DFT results

monoclinic ZrO2 (P2_1/c), substitutional Bi impurity at the Zr site, charge +1, atom: Zr with 7 O at 2.05 to 2.30 Å, 3.5 Å from the defect | HSE06 ΔSCF on r2SCAN geometries (remark: such values missed their lab check, which had only other elements) | ΔE_B(Zr 3d) relative to the perfect crystal 0.23 eV